{"compound": "Na3CrH7", "space_group": "Cm, no. 8", "method": "r2SCAN", "minimum Cr–H interatomic distance [Å]": 1.63, "minimum Na–H interatomic distance [Å]": 2.16}
{"compound": "C12H18MoS6", "space_group": "P-1, no. 2", "method": "r2SCAN+rVV10", "Mo-site Vzz [×10²¹ V/m²]": -18.7, "EFG asymmetry (Mo)": 0.12, "Mo NQCC (absolute value) [MHz]": 9.97, "highest nuclear quadrupole resonance frequency of molybdenum [MHz]": 2.98}
{"compound": "Pu2RuAg", "space_group": "P4/mmm, no. 123", "method": "r2SCAN", "electronic DOS at the Fermi energy [per eV per atom]": 1.06}
{"compound": "C18H12Br2", "space_group": "P21/c, no. 14", "method": "r2SCAN+rVV10", "mean Bader charge on carbon atoms [e]": -0.03, "mean Bader charge on hydrogen atoms [e]": 0.06, "mean Bader charge on bromine atoms [e]": -0.10}